At the LAK level, AgAuPd (space group I4mm, #107) shows a DOS near E_F (about ±0.2 eV) of 0.356 states/eV per atom and an average Fermi velocity of 7.848 10⁵ m/s.
At the PBEsol level, A15 trichromium silicide (-1.2% biaxial strain in the (001) plane) (remark: without LO-TO splitting) shows a highest-frequency Γ mode without LO–TO splitting of 447 cm-1.